Computed values

α-cristobalite SiO2(101) with 4.9 single silanols per nm², band of the torsion of OH bonded to Si (one mode per cell) at the reacting site after the step O-HfCl3* + MeNH2 → O-HfCl2(NHMe)* + HCl (earlier: HfCl4 binds at O-H and loses Cl as HCl), 1.6 nm² cell by DFT (PBEsol) (remark: such values missed their lab check in r2SCAN+rVV10; another conformer than in r2SCAN+rVV10; the product may have lower forms) => ω<sub>harm</sub> 919 cm⁻¹